Cr3OsO6(OH)2 (C2/m); r²SCAN; max. atomic moment 2.39 Bohr magnetons
monoclinic K₂Fe₂O₅ (C2/m, no. 12); r²SCAN; average volume per atom 13.8 Å³ per atom
monoclinic LiAgTe₂F₁₀ (C2, no. 5); r²SCAN+D4; D_calc 4.42 g/cm³; E_compound − E_competing phases 20 meV/atom
NdAlH6 (R-3); r²SCAN; average volume per atom 9.1 Å³ per atom
triclinic LuWO₄Cl (P-1, no. 2); HSE06; calculated minimum direct energy gap 5.08 eV
tetragonal MgV₁₁H₈ (P4/mmm, no. 123); PBE; calculated E_g 0.00 eV
orthorhombic YAlGe (Pnma, no. 62); r²SCAN; net spin moment 0.00 μB per atom
monoclinic Zr₅S₉Cl₂ (C2/m, no. 12); r²SCAN; formation enthalpy -1.80 eV per atom
CsBa2NpO6 (P21); r²SCAN; net spin moment 0.00 μB per atom
KAcTe2 (Fm-3m); r²SCAN+rVV10; net spin moment 0.00 μB per atom
hexagonal CrNiAs (P-62m, no. 189), no spin; r²SCAN; shear modulus G 82 GPa; elastic modulus 217 GPa
ThZrO4 (C2/c), compare: mixture; LDA against the same mixture; energy above the competing phase assemblage in the local-density approximation 62 meV/atom
cubic Ba₂CaUO₆ (Fm-3m, no. 225); mBJ; calculated minimum direct gap minus fundamental gap with the modified Becke–Johnson potential 0.00 eV
Sc5ZnGa (R3m); r²SCAN; D_calc 4.08 g/cm³; E_compound − E_competing phases 71 meV/atom; cohesive energy of the solid 3.77 eV per atom; Fermi-level density of states 0.89 per eV per atom
CeNiAl (P-62m); PBEsol; common logarithm of the Kondo scale T_K in K 3.7; probability of the Ce 4f⁰ configuration (Kondo model) 39 %; mean hybridisation ⟨Δ_4f⟩ from −3 to 0 eV relative to E_F 183 meV
tetragonal Ta₂WOs₅B₂ (P4/mbm, no. 127); PBE; average volume per atom 13.6 Å³ per atom
cubic RhSbSe (P2₁3, no. 198); r²SCAN; shear modulus G 75 GPa; elastic modulus 187 GPa
tetragonal YScGe (P4/nmm, no. 129); r²SCAN; calculated E_g 0.00 eV
triclinic Cr₃O₈ (P-1, no. 2), element: Cr; r²SCAN+U; Cr EFG V_zz -5.90 10²¹ V/m²; chromium quadrupole asymmetry parameter 0.32; quadrupole coupling of ⁵³Cr 21.41 MHz; quadrupole resonance frequency of ⁵³Cr 10.89 MHz
orthorhombic Na₅ScO₄ (Pmmn, no. 59); r²SCAN; calculated E_g 3.25 eV
orthorhombic GeCl₂ (Pnma, no. 62); rev-vdW-DF2; net spin moment 0.00 μB per atom
trigonal LiCoFeF₆ (P312, no. 149); r²SCAN+U; net spin moment 0.72 μB per atom
rhombohedral ordered MnSe₀.₄S₀.₆ (R-3m, no. 166); r²SCAN+rVV10; average volume per atom 17.9 Å³ per atom
inverse spinel NiMn₂O₄ (Imma, no. 74); r²SCAN; net spin moment 0.86 μB per atom [experimental value: NiMn2O4 (spinel, Fd-3m): saturation moment per atom = 0.25 μB]
cubic Sr₂MnZrO₆ (Fm-3m, no. 225); r²SCAN; average volume per atom 12.4 Å³ per atom
rhombohedral K₄CdAs₂ (R-3m, no. 166); HSE06; calculated E_g 1.28 eV
RaSiO2S (P212121); r²SCAN+rVV10; formation enthalpy -2.73 eV per atom
orthorhombic YCo₄Cu (Cmmm, no. 65); r²SCAN; max. atomic moment 1.83 Bohr magnetons; magnetization 0.84 T; unsigned degree of spin polarisation at E_F 55 %; lowest energy among non-FM spin configurations, referenced to FM 4.2 meV per magnetic atom
triclinic Ge₂HS₄Cl (P1, no. 1); DD-r²SCANH with spin-orbit coupling; E_g^dir − E_g (DD-r2SCANH) 0.03 eV
cubic CsAgPdCl₆ (F-43m, no. 216); HSE06; calculated E_g 0.82 eV
SiAs2 (I-4); r²SCAN+rVV10; net spin moment 0.00 μB per atom
MnWO4 (F-43m); PBE; D_calc 3.03 g/cm³; E_compound − E_competing phases -33 meV/atom; cohesive energy of the solid 6.10 eV per atom [experimental value: MnWO4 (monoclinic, P2/c): density = 7.135 g/cm³]